film of CaZn2As2(10-11) on ZnO(10-10)
functional: r²SCAN+rVV10 with HSE06 band edges
Ev(film) - Ev(substrate): 2.55 eV
Ec(film) - Ec(substrate): 1.24 eV

F-43m CdTe(110) on P63/mmc LiO(10-12)
functional: r²SCAN+rVV10 with HSE06 band edges
Ev(film) - Ev(substrate): 1.48 eV
Ec(film) - Ec(substrate): -1.59 eV

CaCl2(010) covered by BaO(100)
functional: r²SCAN+rVV10
interface separation energy: 0.185 J/m2
shortest interatomic distance across the interface: 3.34 Å
interfacial dipole: -0.208 eV

MoSe2(0001) covered by Gd3BiO3(001), coincidence cell 2
functional: r²SCAN+rVV10
interface separation energy: 0.672 J/m2
shortest interatomic distance across the interface: 3.02 Å
interfacial dipole: -1.73 eV

BiOCl/BiITe van der Waals heterostructure
functional: r²SCAN+rVV10
interlayer adhesion energy: 10.8 meV/Å^2
vdW gap width: 3.52 Å
interfacial dipole: -0.0235 eV

Y2C3(100) covered by Ag(100)
functional: r²SCAN+rVV10
interface separation energy: 1.58 J/m2
shortest interatomic distance across the interface: 2.45 Å
contact potential difference V_CPD: 1.45 eV

SiO2(110) [I-42d] covered by CaF2(111)
functional: r²SCAN+rVV10
shortest interatomic distance across the interface: 1.60 Å

HfH2(101) covered by YGe(010)
functional: r²SCAN+rVV10
interface separation energy: 2.21 J/m2
shortest interatomic distance across the interface: 2.24 Å
contact potential difference V_CPD: 0.626 eV

Ba3SiO5(110) covered by Au(111), coincidence cell 2
functional: r²SCAN+rVV10
shortest interatomic distance across the interface: 2.24 Å
interfacial dipole: 2.59 eV

ZnSe(110) covered by AgGaSe2(101)
functional: r²SCAN+rVV10
interface separation energy: 0.562 J/m2
shortest interatomic distance across the interface: 2.45 Å
interfacial dipole: -0.138 eV

V12CoAl3 in Pmmm
functional: r²SCAN
E_f: -0.17 eV/atom

film of InNbO4(110) on cubic GeTe(110), coincidence cell 2
functional: r²SCAN+rVV10 with HSE06 band edges
Ev(film) - Ev(substrate): -3.94 eV
Ec(film) - Ec(substrate): 0.644 eV

film of GaP(110) on YNbO4(010)
functional: r²SCAN+rVV10 with HSE06 band edges
Ev(film) - Ev(substrate): 3.58 eV
Ec(film) - Ec(substrate): 0.607 eV

Ga7Te10(01-12) covered by HfRu(110)
functional: r²SCAN+rVV10
shortest interatomic distance across the interface: 2.43 Å
interfacial dipole: -0.247 eV

Fm-3m NbN(100) on P4/nmm NdOCl(001)
functional: r²SCAN+rVV10
remark: this method failed a lab check: work of separation
interface separation energy: 0.478 J/m2

BiClTe/ZrS3 van der Waals heterostructure
functional: HSE06 with r²SCAN's spin-orbit shift
calculated band gap of the bottom layer: 2.01 eV
calculated band gap of the top layer: 1.54 eV